Simulation summary

Tl5CuO2Te (P4/mmm)
functional: SevenNet-0 (machine-learned potential)
remark: without LO-TO splitting
highest phonon wavenumber at q = 0 (without LO–TO splitting): 596 cm^-1

CdCoRhTi (F-43m)
functional: PBEsol+DMFT
largest local d moment surviving at long times in the paramagnet: 0.168 Bohr magnetons
largest instantaneous d-shell magnetic moment: 1.596 Bohr magnetons
mass enhancement factor: 1.345